Simulation summary

According to rev-vdW-DF2, MoO(C6H6) adsorbed on Mo(321) (remark: this method missed its lab check) has a formation energy relative to Mo(s), CH₄(g), H₂O(g) and H₂(g) of 2.22 eV.